* CuGaO$_2$ [P3m1]: PBEsol N(E) within ~0.2 eV of E$_F$ 0.412 states/eV per atom, Fermi velocity averaged over the Fermi surface 1.353 10⁵ m/s, spin polarization P close to the Fermi level -15.70 %, largest on-site spin moment 0.090 μ_B
* CsCl-type FeTi: PBE N(E) within ~0.2 eV of E$_F$ 0.283 states/eV per atom, Fermi velocity averaged over the Fermi surface 4.508 10⁵ m/s
* MoCo$_2$ [Fd-3m]: LAK N(E) within ~0.2 eV of E$_F$ 0.652 states/eV per atom, spin polarization P close to the Fermi level -29.98 %, largest on-site spin moment 1.922 μ_B
* Ga4N2PAs [P3m1], +2.25% uniaxial strain along [0001], other dimensions held: LDA N(E) within ~0.2 eV of E$_F$ 0.086 states/eV per atom, E(ε) − E(0) 5.777 meV atom⁻¹, applied uniaxial stress (σ > 0 for tension) 4.963 GPa
* ZnTiIr$_2$ [Fm-3m]: PBE (remark: doubtful) N(E) within ~0.2 eV of E$_F$ 0.107 states/eV per atom
* Cu2AlSe2 [I4/mmm]: r2SCAN N(E) within ~0.2 eV of E$_F$ 0.333 states/eV per atom
* IrNiGeSi [Pm], -2.25% biaxial strain in the (001) plane: PBEsol N(E) within ~0.2 eV of E$_F$ 0.338 states/eV per atom, E(ε) − E(0) 13.70 meV atom⁻¹, average in-plane normal stress (+ tensile, − compressive) -7.168 GPa
* α-SnO [P4/nmm], -0.75% biaxial strain in the (001) plane: rev-vdW-DF2 N(E) within ~0.2 eV of E$_F$ 0.034 states/eV per atom
* Co$_2$Ni$_2$Al$_3$ [R-3m], +2.4% biaxial strain in the (0001) plane: PBEsol N(E) within ~0.2 eV of E$_F$ 1.030 states/eV per atom
* Pt$_2$Al$_3$ [P-3m1]: PBEsol N(E) within ~0.2 eV of E$_F$ 0.173 states/eV per atom, intraband plasma frequency ω$_p$ (isotropic average) 5.432 eV, ab-plane unscreened plasma frequency 5.931 eV, c-axis Drude plasma frequency 4.263 eV, ρ × λ (directional average) 17.12 10⁻¹⁶ Ω m², (ρλ)_ab 14.35 10⁻¹⁶ Ω m²
* hexagonal HfB$_2$: r2SCAN N(E) within ~0.2 eV of E$_F$ 0.095 states/eV per atom, Hill shear modulus 257.9 GPa, Hill-averaged Young's modulus 582.4 GPa, single-crystal elastic constant C11 629.6 GPa, single-crystal elastic constant C12 65.25 GPa, single-crystal elastic constant C13 124.9 GPa [lab value: shear modulus 228 GPa, Young's modulus 480 GPa (hexagonal)]
* Hf2Nb [P-3m1], at 1 GPa: SCAN N(E) within ~0.2 eV of E$_F$ 0.862 states/eV per atom
* CuSn2 [Cmmm]: LDA N(E) within ~0.2 eV of E$_F$ 0.420 states/eV per atom
* Co2GaAl [P4/mmm], +1.6% biaxial strain in the (100) plane: PBE N(E) within ~0.2 eV of E$_F$ 0.563 states/eV per atom, Fermi velocity averaged over the Fermi surface 2.521 10⁵ m/s, E(ε) − E(0) 4.573 meV atom⁻¹, average in-plane normal stress (+ tensile, − compressive) 4.035 GPa
* ScAu$_2$ [I4/mmm]: LAK N(E) within ~0.2 eV of E$_F$ 0.351 states/eV per atom, Fermi velocity averaged over the Fermi surface 6.105 10⁵ m/s
* ScBP$_2$ [P-3m1]: r2SCAN+rVV10 N(E) within ~0.2 eV of E$_F$ 0.238 states/eV per atom